Simulation summary

Calculations on WP [P-6m2] with PBE yield a wavenumber of the lowest-lying optical phonon at the Brillouin zone centre (negative if imaginary) of 388.3 cm-1.
Calculations on Fe2Co3Ni3 [P-4m2, tetragonal] with MACE-MPA-0 (machine-learned potential) yield a wavenumber of the lowest-lying optical phonon at the Brillouin zone centre (negative if imaginary) of 142.7 cm-1.
With PBEsol, we obtain for half-Heusler GdPtBi a wavenumber of the lowest-lying optical phonon at the Brillouin zone centre (negative if imaginary) of 110.9 cm-1.
Calculations on SrHfSb2S2 [P4mm] with PET-OMAD-S (machine-learned potential) yield a wavenumber of the lowest-lying optical phonon at the Brillouin zone centre (negative if imaginary) of -91.58 cm-1.